Q: What does optB88-vdW//rev-vdW-DF2 give for F loss from TiF4* to form TiF3* and F* on the Si-terminated (111) facet of C54-type TiSi2 already bearing 10.3 Cl adatoms per nm² (1.36 nm² cell) (remark: the same calculation in rev-vdW-DF2 missed its lab check on clean surfaces' barriers; the surface itself rearranges; the layer rearranges into a lower form than its reference; counts from the reactant's rearranged layer; the top may be too high, as its layer is in a higher form than the reactant's; may include a further rebuilding of the surface; a lower path, on which other bonds change too, may exist; only an estimate, as no saddle converged)?
A: The activation energy from the adsorbed reactant is 2.57 eV.

Task: estimate the RPBE//rev-vdW-DF2 result for the reaction Al(C2H5)2(Cp)* → Al(C2H5)(Cp)* + C2H5* on Al-terminated RuAl(100) (remark: an adsorbate's ring lies on the surface, and has nearly left its metal).
Answer: activation energy from the adsorbed reactant 0.87 eV

Q: What does r²SCAN+rVV10//rev-vdW-DF2 give for CH3OH* → CH3O* + H* on Ru(0001) precovered with 9.8 CO/nm² (1.02 nm² cell) (remark: the same calculation in rev-vdW-DF2 missed its lab check on clean surfaces' barriers; the barrier may be too high, as the path starts above the reactants' lowest state)?
A: The activation energy from the adsorbed reactant is 1.05 eV, the transition-state energy relative to the separately adsorbed products is 1.53 eV and the TS energy shift, covered minus clean surface, gas-referenced is -0.05 eV.

Task: estimate the rev-vdW-DF2 result for the F-transfer step from adsorbed CCF3 to the Ir(100) surface, CCF3* → CCF2* + F* (remark: this method missed its lab check).
Answer: activation energy from the adsorbed reactant 1.05 eV

Q: What does RPBE//rev-vdW-DF2 give for the reaction HI* → H* + I* on Mo(110) precovered with 6.2 Br per nm² (1.12 nm² cell) (remark: the saddle is mainly another motion than the bond's breaking; the reactant is unbound in this method, so this means little)?
A: The activation energy from the adsorbed reactant is 0.09 eV.

Q: What does RPBE//rev-vdW-DF2 give for the carbon-depositing step CHCHC* → C2H2* + C* on the (100) face of rhodium?
A: The activation energy from the adsorbed reactant is 0.40 eV.

Q: What does rev-vdW-DF2 give for adsorbed CuI splitting into Cu* and I* on the Al-terminated θ-CuAl2 (001) facet precovered with 6.2 C2H5 per nm² (1.46 nm² cell) (remark: this method missed its lab check on clean surfaces' barriers; the surface itself rearranges; the layer rearranges into a higher form than its reference, and a lower one may exist; the layer has a lower arrangement that the search missed; the barrier may be too high, as the path starts above the reactants' lowest state; the saddle has no imaginary mode on a rigid slab)?
A: The activation energy from the adsorbed reactant is 0.68 eV.

Task: estimate the RPBE//rev-vdW-DF2 result for the reaction NiCp(NO)* → Ni(NO)* + (Cp)* on Ni/Si-terminated NiSi(111) precovered with 2.6 N(CH3)2 per nm² (1.16 nm² cell) (remark: the layer rearranges into a higher form than its reference, and a lower one may exist; an adsorbed state may be short-lived; the path may rise further; only an estimate, as no saddle converged; the reactant is unbound in this method, so this means little).
Answer: activation energy from the adsorbed reactant 1.62 eV